First-principles data

r²SCAN+rVV10 predicts that the removal of one surface atom as AuH(g) on initially bare Au(100), after adsorbing 0.7 H per nm² (1.34 nm² cell) (remark: not checked against measurements; an upper bound) has a lowest-energy removal cost among the sites examined, any ligands taken off the surface of 3.21 eV.

RPBE//r²SCAN+rVV10 gives the removal of one surface atom as In(g) on O/InP(110) with 24.5 O atoms nm⁻² adsorbed on the originally clean surface (A = 1.47 nm² per surface cell) (remark: not checked against measurements; a rebuilt layer, which a real surface needn't reach; an upper bound) a lowest-energy removal cost among the sites examined, any ligands taken off the surface of 4.20 eV.

r²SCAN+rVV10 predicts that the removal of one surface atom as SiO(g) on pristine p(2×2)-reconstructed Si₀.₅Ge₀.₅(100) slab with tilted dimers after O adsorption at 13.1 per nm² (A = 1.23 nm² per surface cell) (remark: not checked against measurements; a rebuilt layer, which a real surface needn't reach; an upper bound; one random arrangement of the alloy) has a lowest-energy removal cost among the sites examined, any ligands taken off the surface of 5.37 eV.

HSE06//r²SCAN+rVV10 gives the removal of one surface atom as AsO(g) on O/GaAs(110) with 8.9 O atoms nm⁻² adsorbed on the originally clean surface (A = 1.35 nm² per surface cell) (remark: not checked against measurements; a rebuilt layer, which a real surface needn't reach; an upper bound) a lowest-energy removal cost among the sites examined, any ligands taken off the surface of 4.23 eV.

HSE06//r²SCAN+rVV10 gives the removal of one surface atom as GeF4(g) on fluorinated (110) face of rutile-phase GeO₂ with, per square nanometer, 5.6 terminal and 5.6 bridging fluorine atoms and an additional 0.9 adsorbed HF (A = 1.07 nm² per surface cell) (remark: not checked against measurements; an upper bound; sensitive to the slab's thickness) a lowest-energy removal cost among the sites examined, any ligands taken off the surface of 2.16 eV.

r²SCAN+rVV10 gives the removal of one surface atom as WO2Cl2(g) on W(110)-(2×1)-O (0.5 ML, threefold hollow sites) after adsorption of 3.5 Cl atoms/nm² (A = 1.13 nm² per surface cell) (remark: not checked against measurements; an upper bound) a lowest-energy removal cost among the sites examined, any ligands taken off the surface of 8.69 eV.

rev-vdW-DF2//r²SCAN+rVV10 predicts that the removal of one surface atom as GaBr3(g) on initially bare amorphous InGaZnO4, after adsorbing 6.0 HBr per nm² (1.16 nm² cell) (remark: not checked against measurements; a rebuilt layer, which a real surface needn't reach; an upper bound; one patch of a glass that a learned potential made) has a lowest-energy removal cost among the sites examined, any ligands taken off the surface of 2.42 eV.

RPBE//r²SCAN+rVV10 predicts that the removal of one surface atom as GaBr3(g) on rearranged form of bare β-Ga2O3(010), after adsorbing 7.3 HBr per nm² (1.37 nm² cell) (remark: not checked against measurements; a rebuilt layer, which a real surface needn't reach; an upper bound) has a lowest-energy removal cost among the sites examined, any ligands taken off the surface of 0.02 eV.

rev-vdW-DF2//r²SCAN+rVV10 gives the removal of one surface atom as TiCl4(g) on initially bare anatase TiO2(001), after adsorbing 5.5 HCl per nm² (1.28 nm² cell) (remark: not checked against measurements; a rebuilt layer, which a real surface needn't reach; an upper bound; the starting surface has a lower form) a lowest-energy removal cost among the sites examined, any ligands taken off the surface of 2.92 eV.

RPBE//r²SCAN+rVV10 predicts that the removal of one surface atom as LaF3(g) on restructured fluorinated hexagonal-La₂O₃(0001) slab with F, after exchanging 5.0 O per nm² for 2 F each (A = 1.20 nm² per surface cell) (remark: not checked against measurements; an upper bound) has a lowest-energy removal cost among the sites examined, any ligands taken off the surface of 2.58 eV.

HSE06//r²SCAN+rVV10 gives the removal of one surface atom as GaCl3(g) on GaN(101̄0):NH₂,H (one NH₂ per top Ga, one H per top N) + 4.1 HCl nm⁻² (A = 0.99 nm² per surface cell) (remark: not checked against measurements; an upper bound) a lowest-energy removal cost among the sites examined, any ligands taken off the surface of 3.83 eV.

rev-vdW-DF2//r²SCAN+rVV10 gives the removal of one surface atom as CH(g) on diamond(111) with a full monolayer of H on the top C atoms, one each (A = 0.88 nm² per surface cell) (remark: not checked against measurements; an upper bound) a lowest-energy removal cost among the sites examined, any ligands taken off the surface of 11.51 eV.

RPBE//r²SCAN+rVV10 predicts that the removal of one surface atom as AlF3(g) on rearranged form of fluorinated α-Al2O3(1-102), with terminal F and bridging F, after adsorbing 6.6 HF per nm² (1.22 nm² cell) (remark: not checked against measurements; a rebuilt layer, which a real surface needn't reach; an upper bound) has a lowest-energy removal cost among the sites examined, any ligands taken off the surface of 1.76 eV.

r²SCAN+rVV10 predicts that the removal of one surface atom as Ir(g) on clean Ir(100) surface after uptake of 0.9 F atoms/nm² (A = 1.18 nm² per surface cell) (remark: not checked against measurements; an upper bound) has a lowest-energy removal cost among the sites examined, any ligands taken off the surface of 8.24 eV.

RPBE//r²SCAN+rVV10 gives the removal of one surface atom as SiF(g) on 3.7 F/nm² adsorbed on the initially bare 4H-SiC (112̄0) surface (A = 1.07 nm² per surface cell) (remark: not checked against measurements; an upper bound) a lowest-energy removal cost among the sites examined, any ligands taken off the surface of 4.15 eV.

rev-vdW-DF2//r²SCAN+rVV10 gives the removal of one surface atom as RuBr3(g) on clean Ru(101̄0) surface after uptake of 13.1 Br atoms/nm² (A = 0.92 nm² per surface cell) (remark: not checked against measurements; a rebuilt layer, which a real surface needn't reach; an upper bound; its electronic state is in doubt; r2SCAN+rVV10's magnetism here may be an artefact) a lowest-energy removal cost among the sites examined, any ligands taken off the surface of 3.04 eV.

RPBE//r²SCAN+rVV10 gives the removal of one surface atom as TiCl4(g) on rearranged form of bare C54-TiSi₂(001), after adsorbing 7.7 Cl per nm² (A = 1.57 nm² per surface cell) (remark: not checked against measurements; a rebuilt layer, which a real surface needn't reach; an upper bound) a lowest-energy removal cost among the sites examined, any ligands taken off the surface of -0.46 eV.

HSE06//r²SCAN+rVV10 predicts that the removal of one surface atom as GeBr2(g) on partially Br-substituted Ge(110):H (one H per top Ge atom, 4.4 H nm⁻² exchanged for Br) (A = 1.36 nm² per surface cell) (remark: not checked against measurements; an upper bound) has a lowest-energy removal cost among the sites examined, any ligands taken off the surface of 2.91 eV.

rev-vdW-DF2//r²SCAN+rVV10 predicts that the removal of one surface atom as WO2F2(g) on initially adsorbate-free monoclinic WO₃(001) after uptake of 2.8 HF per nm² (A = 1.08 nm² per surface cell) (remark: not checked against measurements; an upper bound) has a lowest-energy removal cost among the sites examined, any ligands taken off the surface of 3.62 eV.

RPBE//r²SCAN+rVV10 gives the removal of one surface atom as SiBr2(g) on initially clean Si(111)-(2×2) adatom–rest-atom surface after adsorption of 1.3 Br atoms per nm² (A = 1.53 nm² per surface cell) (remark: not checked against measurements; an upper bound) a lowest-energy removal cost among the sites examined, any ligands taken off the surface of 3.47 eV.

rev-vdW-DF2//r²SCAN+rVV10 gives the removal of one surface atom as NH3(g) on AlN(101̄0):NH₂,H (one NH₂ per top Al, one H per top N) + 8.6 HCl nm⁻² (A = 0.93 nm² per surface cell) (remark: not checked against measurements; a rebuilt layer, which a real surface needn't reach; an upper bound) a lowest-energy removal cost among the sites examined, any ligands taken off the surface of 1.24 eV.

RPBE//r²SCAN+rVV10 gives the removal of one surface atom as In(g) on Cl/In₀.₅Ga₀.₅As(110) with 16.5 Cl atoms nm⁻² adsorbed on the originally clean surface (A = 1.46 nm² per surface cell) (remark: not checked against measurements; a rebuilt layer, which a real surface needn't reach; an upper bound; the alloy is an ordered stand-in) a lowest-energy removal cost among the sites examined, any ligands taken off the surface of 3.17 eV.

RPBE//r²SCAN+rVV10 gives the removal of one surface atom as SrF2(g) on tetragonal SrTiO₃(001) with SrO termination, initially bare, after exchange of 9.9 O/nm², each for 2 F (A = 1.21 nm² per surface cell) (remark: not checked against measurements; a rebuilt layer, which a real surface needn't reach; an upper bound) a lowest-energy removal cost among the sites examined, any ligands taken off the surface of 4.83 eV.

r²SCAN+rVV10 gives the removal of one surface atom as Rh(g) on clean Rh(111) surface after uptake of 5.4 Cl atoms/nm² (A = 0.75 nm² per surface cell) (remark: not checked against measurements; an upper bound; r2SCAN+rVV10's magnetism here may be an artefact) a lowest-energy removal cost among the sites examined, any ligands taken off the surface of 6.71 eV.